First-principles data

Task: estimate the r²SCAN+U result for Cs2Co3F12 [C2/m, monoclinic].
Answer: average volume per atom 16.8 A^3/atom

Task: estimate the r²SCAN+U result for V2B2O5 [P2_1, monoclinic].
Answer: E_f -2.45 eV/atom

Task: estimate the r²SCAN+D4 result for AsPH4Cl2 [Cm, monoclinic].
Answer: theoretical density 2.06 g cm⁻³ and energy above the lowest-energy combination of other phases 80 meV per atom

Task: estimate the r²SCAN+rVV10 result for La3CrAs5 [P6_3/mcm, hexagonal].
Answer: theoretical density 6.82 g cm⁻³, energy above the lowest-energy combination of other phases 61 meV per atom, E_coh 4.79 eV/atom and N(EF) 0.28 per eV per atom

Task: estimate the HSE06 with spin-orbit coupling result for monoclinic K2SnBr6.
Answer: calculated band gap Eg 2.74 eV

Task: estimate the DFT (PBEsol) result for LuSc2Hf6 [R3m, rhombohedral].
Answer: average volume per atom 22.5 A^3/atom

Q: What does r²SCAN+U give for Ni4Mn5F18 [P321, trigonal]?
A: The theoretical density is 4.35 g cm⁻³ and the energy above the lowest-energy combination of other phases is 15 meV per atom.

Task: estimate the DFT (r2SCAN) result for EuTaWB6 [Imm2, orthorhombic] (remark: the magnetic order is undecided).
Answer: maximum local moment m_max 6.62 μB, magnetic polarization J 0.00 T, unsigned degree of spin polarisation at EF 0.0 % and energy gain of the FM state over the most stable alternative spin configuration -2 meV per magnetic atom